First-principles data

Task: estimate the r2SCAN result for the Sc–H complex ($\mathrm{Sc_{Hf}}$–$\mathrm{H_{i}}$) in monoclinic hafnium oxide (space group P2$_{1}$/c) (net spin moment: 1 μB for charge -1, 0 μB for charge -2) (remark: one charge is never the lowest (negative U); the pair isn't bound at some charges; one vibration describes it poorly; such values missed their lab check).
Answer: Huang–Rhys factor in charge state -1, starting from the geometry of charge state -2 18, effective vibrational energy ħΩ of the charge -1 state along the -1/-2 configuration coordinate 91 meV and effective vibrational energy ħΩ of the charge -2 state along the -1/-2 configuration coordinate 52 meV

Q: What does r2SCAN+rVV10//rev-vdW-DF2 give for the reaction Rh(hfac)* → Rh(CF3C(O)CC(CF3)O)* + H* on Rh(111) (hfac: hexafluoroacetylacetonate) (remark: the same calculation in rev-vdW-DF2 missed its lab check; the slab's lower magnetic state isn't used)?
A: The activation energy from the adsorbed reactant is 1.07 eV.

Q: What does optB88-vdW on rev-vdW-DF2 geometries give for an ordered monolayer of the thiol C11H25NS (R-SH → RS* + ½ H2, R = 11-aminoundecyl) on clean Ru(0001) (areal density 4.54 nm⁻², 2-molecule supercell) (remark: not checked against measurements)?
A: The ΔE$_{rxn}$ per molecule (vs uncoated surface + gas, negative if favourable) is -3.43 eV.

Q: What does RPBE at r2SCAN's lattice give for the Cd–H complex ($\mathrm{Cd_{Ga}}$–$\mathrm{H_{i}}$) in wurtzite gallium nitride (space group P6$_{3}$mc) (charge 0, Cs symmetry, local vibrational mode: the highest of 4, mainly a stretch of N-H)?
A: The harmonic vibrational wavenumber is 3223 cm-1.

Q: What does HSE06-D3//r2SCAN+rVV10 give for 3-hexyne adsorbed on amorphous SiO2 with 4.1 OH per nm² (coverage 0.69 × 10¹⁴ cm⁻², molecular state) (remark: the same calculation in r2SCAN+rVV10 missed its lab check; one small patch, and a learned potential made the glass; the surface is metastable, as it has a lower form)?
A: The binding energy to the surface (negative if bound) is -0.94 eV.

Q: What does PBE0-D3(BJ)//ωB97X-D3(BJ) give for the gas-phase ion-pair formation e⁻ + RuMeCl2 → RuMeCl⁺ + Cl⁻ + e⁻ (remark: not checked against measurements)?
A: The thermodynamic threshold (T = 0 K) is 8.26 eV.

Q: What does LAK on r2SCAN geometries give for an In atom (with a share of the trapped electrons; neighbours O at 2.17, 2.24, 2.25 and 2.55 Å; nearest metal In at 2.86 Å; 0.99 Å from the defect) at an O vacancy (charge 0; the missing O was bonded to 2 In and 1 Ga; nearest metals In at 1.0 Å, In at 2.2 Å, Ga at 2.9 Å, Ga at 3.4 Å and Zn at 3.7 Å) in a-InGaZnO$_{4}$ obtained at a quenching rate of 270 K ps⁻¹ (remark: such values missed their lab check, which had only other elements; a learned potential made the glass; the structure isn't a minimum in HSE06)?
A: The QCC C_Q for In-115 is -234 MHz and the EFG asymmetry parameter η is 0.36.

Q: What does r2SCAN+rVV10 give for polar orthorhombic (Pca21) Hf0.5Zr0.5O2 with La on 6.25% of the cation sites, Ge on 3.12% of the cation sites and compensating vacancies on 1.56% of the O sites (stress-free, one quasi-random Zr15Hf14La2GeO63 cell, single domain, axis 1 the long one and 3 along the polarization as counted from fluorite) (remark: not checked against measurements)?
A: The piezoelectric charge constant d33 is -2.1 pm/V, the piezoelectric charge constant d31 is -2.0 pm/V, the piezoelectric charge constant d32 is -2.0 pm/V, the piezoelectric charge constant d15 is -1.3 pm/V, the piezoelectric charge constant d24 is 9.7 pm/V and the clamped-film piezoelectric coefficient d33,f along c is -3.45 pm/V.

Q: What does scalar-relativistic r2SCAN give for a free pair of neutral krypton and thallium atoms (lowest-energy electronic solution found)?
A: The E(HOMO) at a distance of 0.35 Å is -4.66 eV, the E(HOMO) at a distance of 0.4 Å is -2.84 eV, the E(HOMO) at a distance of 0.45 Å is -2.22 eV, the E(HOMO) at a distance of 0.5 Å is -3.09 eV, the E(HOMO) at a distance of 0.6 Å is -3.27 eV and the E(HOMO) at a distance of 0.7 Å is -2.84 eV.

Task: estimate the r2SCAN+rVV10 result for MoOCl4 adsorbed on a full inhibitor layer of ethanol (bound by EtOH → C2H5O* + ½ H2; 5.9 per nm²), less one molecule per cell, on bare Mo(110) (1.54 nm² cell) (remark: the adsorbed precursor is ionized, so this holds only at about one per cell; the reference layer relaxed to a lower form).
Answer: smallest separation between an Cl atom of the molecule and an H atom of an inhibitor 2.76 Å, elevation of the precursor's Mo above the highest non-hydrogen atom of the undisturbed layer 1.3 Å and Q$_{Bader}$(adsorbate) -0.93 e

Q: What does RPBE give for interstitial B at the metastable form of the coincidence interface of RuAl(110) with O-terminated α-quartz SiO2(0001) (areal solute density 1/1.26 nm⁻², commensurate 10:6 surface cells, θ = 0°, ε(SiO$_{2}$) = 1.1%, -1%) (remark: the same calculation in r2SCAN missed its lab check; an idealized interface, with no sites tried inside the SiO2; the partner has distorted; the clean interface may be only metastable; the host has moments that may be an artifact; the interface was relaxed in a higher electronic state; the conductor would break within itself first; the fracture surfaces are metastable; the bare oxygen-rich face may have a lower form)?
A: The Rice-Wang ΔW$_{sep}$ per solute, solute retained on the cleaved RuAl surface (< 0 embrittling) is -0.15 eV.

Task: estimate the PBEsol result for FE-phase HfO$_{2}$ (Pca21) with [Al] = 6.25% of cation sites, compensating [V_O] = 1.56% of O sites and the dopants filling consecutive cation c-planes one by one (stress-free Hf$_{30}$Al$_{2}$O$_{63}$ cell, monodomain, 1 = long axis, 3 = polarization direction with fluorite as the nonpolar reference) (remark: not checked against measurements).
Answer: C$_{11}$ 343 GPa, C$_{22}$ 382 GPa, C$_{33}$ 386 GPa, C$_{23}$ 127 GPa, C$_{13}$ 103 GPa and C$_{12}$ 132 GPa